At the r²SCAN+U+rVV10 level, CuTcO4 (copper technetium oxide) (space group Fd-3m, #227) shows a magnetization M of 0.0 μ_B/atom.

According to r²SCAN, the (10-1) surface of TiTaVCo3Ge2Bi (space group Cm) (no spin) (remark: may be polar) has a surface formation energy of 2.1 J/m2.

At the r²SCAN level, Tb2PbO (terbium lead oxide) (space group P4/nmm, #129) shows a formation energy of -2.1 eV atom⁻¹.

According to HSEsol, CdIn3Ge3SbO14 (space group R-3m, #166) has a calculated minimum direct band gap of 2.96 eV, a calculated fundamental gap including spin–orbit effects of 2.80 eV, a theoretical density of 7.23 g/cc and a formation energy with respect to competing phases of 18 meV per atom.

According to r²SCAN+rVV10, Ba2Ge2Te (space group I-42d, #122) has a magnetization M of 0.0 μ_B/atom.

According to r²SCAN, the (0 0 1) face of Cu-Ni-Al compound Cu2NiAl (space group Pmma, #51) has an E_ads(H) from r2SCAN of -0.36 eV, a DFT-r2SCAN CH3 adsorption energy of 0.73 eV and a r²SCAN adsorption energy difference ΔE_H − ΔE_CH3 of -1.09 eV.

According to r²SCAN, the (5 1 0) face of nickel monophosphide (NiP) (space group Cmc21, #36) (NSP calculation) has a surface formation energy of 1.2 J/m2.

According to HSEsol, Mg4Te3S (space group Pmm2, #25) has an average volume per atom of 30 A^3/atom.